Simulation summary

Task: estimate the r²SCAN on r²SCAN+rVV10 geometries result for an O atom (in a molecule with no bond to the surface; bonded to C and Pd; one of 4 alike) of intact adsorbed Pd(acac)2 on (101) face of alpha-cristobalite SiO₂ carrying 4.9 hydroxyls per square nanometre as single silanols (adsorbed at an areal density of 0.61/nm²).
Answer: Bader charge on O in the ground state -1.10 e, atoms-in-molecules (AIM) charge on O with the core vacancy present and its charge counted -0.69 e, increase in the adsorbate's Bader electron population with the core hole (an overestimate of the charge transfer) 0.07 and highest minus lowest initial-state O 1s core-level shift (CLS) among like atoms 0.13 eV

Task: estimate the HSE06 result for La on a Hf site at the (100) twin boundary of monoclinic HfO₂ (charge state -1, single solute atom in a 1.10 nm² boundary cell) (remark: not checked against measurements; no finite-size charge correction).
Answer: energy of the solute at its most stable segregation site minus that on a substitutional site in bulk HfO₂ -0.12 eV